crystal & space group & functional & elongation ratio of the Wulff shape & Wulff shape flatness & weighted surface energy of the Wulff shape [J m⁻²] & E$_f$ of a 5 nm nanoparticle [eV/atom] \\
\hline
rock-salt TiN & Fm-3m & DFT (r2SCAN) & 1 & 1 & 1.512 & -1.818 \\